Calculated properties

r2SCAN predicts that PuWB4 (Pbam) has a magnetization M of 0.00 μB/atom.
r2SCAN gives ScIr2Al2 (P4/mbm, No. 127) a magnetization M of 0.06 μB/atom.
r2SCAN predicts that Co2PtSn4 (R-3m) has a magnetization M of 0.00 μB/atom.
r2SCAN+rVV10 predicts that IrBr2F2 (Cmmm, No. 65) has a magnetization M of 0.00 μB/atom.
r2SCAN gives La5Y (Cmmm, No. 65) a magnetization M of 0.00 μB/atom.
r2SCAN predicts that Mg2Co5GaSi2 (P4/mbm, No. 127) has a magnetization M of 0.00 μB/atom.
r2SCAN predicts that PbCu2(TeO3)2Cl2 (P21, No. 4) has a magnetization M of 0.00 μB/atom.
r2SCAN+U+rVV10 gives In5Ti2Cl12 (C2/m, No. 12) a magnetization M of 0.00 μB/atom.